Compound; System; Method; Remark; Impurity segregation energy with respect to the substitutional position in bulk Si (negative = attractive) [eV]
substitutional B at the Σ5 (310)[001] symmetric tilt grain boundary in diamond-structure Si; substituting on the most open Si site, charge 0, one solute atom per 0.94 nm²; DFT (r2SCAN); "not checked against measurements; a carrier is delocalized, so it depends on the cell's size"; 0.28